Computed values

a mean-field microkinetic model on optB88-vdW//rev-vdW-DF2 (worse than guessing on published processes) gives thermal ALD growth of Mo on the (110) surface of molybdenum by successive exposures to bis(cyclopentadienyl)dihydridomolybdenum(IV), O$_{3}$ and H$_{2}$ (doses: 10 Pa for 2 s then 100 Pa for 10 s then 100 Pa for 10 s, with 5 s purges) (remark: this model missed its lab check; the model has no sink for the precursor's carbon, so any that stays limits growth; saturation is unsure, as dense layers rebuild the surface; self-limited growth, with solid MoO2 favoured) a net Mo growth per cycle (200 °C) of 1.6 atoms/nm² and a net Mo growth per cycle (300 °C) of 1.5 atoms/nm².